Y2CuAgSe4 (Pm) by MACE-MPA-0 (machine-learned potential) => mixing energy relative to YCuSe2 and YAgSe2 in the P3m1 structure 9.231 meV per atom